Computed values

Calculations on Zn$_{3}$SbBr$_{3}$ (Pm) with r²SCAN+rVV10 shifted to the HSE06 gap yield a long-wavelength limit of the optical refractive index n$_{∞}$ of 2.23, an electronic dielectric constant of 4.99, a refractive index n (λ = 589 nm) of 2.40, an optical anisotropy Δn in the long-wavelength limit of 0.068, a birefringence Δn at 589 nm of 0.081 and a photon energy at which the direct absorption coefficient reaches 1 μm⁻¹ of 2.67 eV.